DFT results

niobium phosphide (NbP) [P6_3/mmc] (started as NiAs type) was studied in DFT-PBEsol, where its density of states within about 0.2 eV of the Fermi energy equals 0.418 states/eV per atom, its Voigt–Reuss–Hill shear modulus equals 115.8 GPa, its polycrystalline Young's modulus (Hill) equals 291.0 GPa, its E − E(I41md) equals 56.48 meV/atom, its VRH Poisson's ratio equals 0.257 and its aggregate compressional wave velocity VP equals 7.303 km s⁻¹.